[r²SCAN] Σ13 (431)[-111] symmetric tilt grain boundary in bcc W: nearest-neighbor W-W distance (shortest) = 2.54 Å